First-principles data

We ran DFT (PBE) on ZrSn3S8 (zirconium tin sulfide) (space group R-3m) and found that its V/N is 24.5 Å³ per atom. We ran GFN1-xTB (tight binding) on GeSi5 (space group I-4m2) (biaxially strained by -2.25% in the (001) plane) and found that its V/N is 21.8 Å³ per atom. We ran DFT (PBE) on CaIn2Si2O8 (space group P-3c1) and found that its electron effective mass m* is 0.46 m₀. When tin(II) fluoride (SnF2) (space group P4_12_12) (uniaxial strain ∥ [100]: -1.6%) is calculated with DFT (PBE), the wavenumber of the lowest-lying optical phonon at the Brillouin zone centre (negative if imaginary) is 31.24 cm-1. We ran DFT (PBEsol) on MgLaScO4 (magnesium lanthanum scandium oxide) (space group I4mm) (pressure: 4 GPa) and found that its calculated band gap is 2.70 eV. We ran PW91 on Zn4SSe2Te (space group P3m1) (+2.4% biaxial strain in the (0001) plane, other dimensions held) and found that its calculated direct gap E_g,dir is 0.335 eV. When silicon dioxide (SiO2) (space group Cc) (uniaxial strain ∥ [010]: -1.2%) is calculated with r2SCAN meta-GGA, the longest Si bond length in the first coordination shell is 1.616 Å and the strain averaged over the two transverse directions is -0.130 %. When La2ScAlO6 (lanthanum scandium aluminum oxide) (space group R-3) (biaxially strained by -0.8% in the (0001) plane) is calculated with DFT (PBEsol), the strain energy is 1.971 meV atom⁻¹ and the mean biaxial stress (tension positive) is -3.070 GPa. When GdFe6Si6 (space group P6/mmm) is calculated with PBE+U, the lattice parameter along the a axis is 4.939 Å and the lattice parameter c is 7.850 Å. When TiMoN2 (titanium molybdenum nitride) (space group P6_3/mmc) is calculated with PET-OMAD-S (machine-learned potential), the C44 is 199.2 GPa. When LiAgSnSb2 (space group P-4m2) is calculated with PET-OMat-S (machine-learned potential), the C44 is 17.18 GPa. When orthorhombic perovskite barium plumbate (uniaxial strain ∥ [100]: -1%) is calculated with HSE06@PBE, the calculated direct gap E_g,dir is 0.502 eV. When In2SbAs (space group P-4m2) (P-4m2 order with 22% unlike pairs) is calculated with r2SCAN meta-GGA (remark: doubtful: it includes the strain energy of another functional's geometry), the energy relative to the Pmm2 ordering is -2.691 meV atom⁻¹. We ran PBE+D3(BJ) on ordered Mg0.5Zn0.5Se (space group P3m1) and found that its directional harmonic mean hole mass ⟨1/m_h*⟩⁻¹ is 0.345 m₀. We ran r2SCAN meta-GGA on ordered Ta0.5Nb0.5P (space group P-6m2) and found that its lattice parameter along the a axis is 3.325 Å, its lattice parameter c is 6.642 Å, its mass per unit volume is 8.767 g/cm³, its mean NN distance is 2.537 Å, its min. P–1NN distance is 2.536 Å and its longest P bond length in the first coordination shell is 2.541 Å. We ran MACE-MPA-0 (machine-learned potential) on HfZrGe2O8 (space group Amm2) and found that its wavenumber of the lowest-lying optical phonon at the Brillouin zone centre (negative if imaginary) is -79.06 cm-1.